{"compound": "the reaction MoN* → Mo* + N* on Mo(110)", "method": "rev-vdW-DF2", "Mo–N distance in the transition state, breaking bond [angstrom]": 2.98, "rigid-slab imaginary frequency at the first-order saddle point, given as a positive number [cm^-1]": 53, "net charge on the adsorbate at the saddle point (Bader partitioning) [e]": -1.20, "ZPE correction to the forward barrier [eV]": -0.02}
{"compound": "the reaction MoNF2* → MoF2* + N* on Mo/N-terminated β-Mo2N(001)", "method": "rev-vdW-DF2", "remark": "the saddle has no imaginary mode on a rigid slab; the barrier may be too low, as DFT didn't follow the whole path", "Mo–N distance in the transition state, breaking bond [angstrom]": 2.61, "net charge on the adsorbate at the saddle point (Bader partitioning) [e]": -1.44, "ZPE correction to the forward barrier [eV]": -0.05}